First-principles data

SrP [Immm] by PBEsol (remark: doubtful: the gap is so narrow that the bands may be crossed or inverted) -> computed smallest direct gap 0.347 eV
HfTeH2 [R3m] by AK13 -> computed smallest direct gap 1.524 eV
B3 MgS by DD-r2SCANH -> computed smallest direct gap 5.569 eV
Sr₃PbSe₄ [P4/mmm, no. 123] by LDA -> computed smallest direct gap 1.074 eV
Ca₃As₂P [P-62m, no. 189] by HSE06 -> computed smallest direct gap 1.619 eV, shear modulus (Hill average) 33.79 GPa, Young's modulus (Hill average) 83.29 GPa, elastic constant C11 97.74 GPa, elastic constant C12 35.23 GPa, elastic constant C13 23.10 GPa
KRb₃Ag₄Se₄ [I4mm, no. 107] by HSE06 -> computed smallest direct gap 1.388 eV
Mg₂BrI₃ [Pm, no. 6] by DD-r2SCANH -> computed smallest direct gap 5.791 eV
LiN₃ [C2/m, no. 12] by HSE06 -> computed smallest direct gap 5.192 eV